vdW-DF-cx gives orthorhombic HfNb₃O₈ in Pmm2, #25 (remark: doubtful: it includes the strain energy of another functional's geometry) a ΔHf of -2.9 eV atom⁻¹. PET-MAD-S 1.6 (machine-learned potential) predicts that MgZnSe2 in R-3m (remark: doubtful: the cell is unstable against strain in DFT) has a c44 of 29.58 GPa, a Hill-averaged Poisson ratio of 0.307, a longitudinal acoustic velocity (polycrystalline average) of 4.671 km s⁻¹, an isotropic aggregate VS of 2.466 km s⁻¹ and a Debye temperature (elastic) of 303.6 K.